First-principles data

According to r2SCAN, tetragonal Ag2AlBS4 in I-4 has a mean α_L (100 K) of 3.6 10⁻⁶/K, a mean α_L (200 K) of 6.4 10⁻⁶/K, a mean α_L (300 K) of 7.8 10⁻⁶/K, a mean α_L (400 K) of 8.4 10⁻⁶/K, a mean α_L (500 K) of 8.8 10⁻⁶/K and a mean α_L (700 K) of 9.1 10⁻⁶/K. According to r2SCAN, orthorhombic SrPtIn2 in Cmcm has a mean α_L (100 K) of 13.1 10⁻⁶/K, a mean α_L (200 K) of 15.0 10⁻⁶/K, a mean α_L (300 K) of 15.4 10⁻⁶/K, a mean α_L (400 K) of 15.6 10⁻⁶/K, a mean α_L (500 K) of 15.7 10⁻⁶/K and a mean α_L (700 K) of 15.8 10⁻⁶/K. At the r2SCAN level, MnP-type ZrTe shows a mean α_L (100 K) of 7.3 10⁻⁶/K, a mean α_L (200 K) of 9.4 10⁻⁶/K, a mean α_L (300 K) of 10.0 10⁻⁶/K, a mean α_L (400 K) of 10.2 10⁻⁶/K, a mean α_L (500 K) of 10.3 10⁻⁶/K and a mean α_L (700 K) of 10.5 10⁻⁶/K. According to r2SCAN, tetragonal Hf2ON2 in I4/mmm has a mean α_L (1000 K) of 2.3 10⁻⁶/K and a mean α_L (1300 K) of 2.4 10⁻⁶/K.